With PET-MAD, we obtain for the (001) surface of YZrSb (I4/mmm) a transition-state energy for N2 dissociation (MLIP energies and geometries) of 2.94 eV, a non-dissociative N2 adsorption energy for structures optimised and evaluated with a machine-learning interatomic potential of -0.42 eV and a dissociative adsorption energy of N2 with fragments on neighboring sites, relaxed and evaluated with a machine-learned potential of 1.31 eV.

With PET-MAD, we obtain for a CaCo3Ru3P4(20-21) slab (P-6m2, no. 187) a transition-state energy for N2 dissociation (MLIP energies and geometries) of 0.33 eV, a non-dissociative N2 adsorption energy for structures optimised and evaluated with a machine-learning interatomic potential of -1.15 eV and a dissociative adsorption energy of N2 with fragments on neighboring sites, relaxed and evaluated with a machine-learned potential of -0.62 eV.

Calculations on a NbRuP(2 1 0) slab (Pnma, no. 62) with PET-MAD yield a transition-state energy for N2 dissociation (MLIP energies and geometries) of 0.87 eV, a non-dissociative N2 adsorption energy for structures optimised and evaluated with a machine-learning interatomic potential of -0.64 eV and a dissociative adsorption energy of N2 with fragments on neighboring sites, relaxed and evaluated with a machine-learned potential of -0.07 eV.

Calculations on a GdRu2P2(0 0 1) slab (I4/mmm, no. 139) with PET-MAD yield a transition-state energy for N2 dissociation (MLIP energies and geometries) of 1.02 eV, a non-dissociative N2 adsorption energy for structures optimised and evaluated with a machine-learning interatomic potential of -0.96 eV and a dissociative adsorption energy of N2 with fragments on neighboring sites, relaxed and evaluated with a machine-learned potential of -1.26 eV.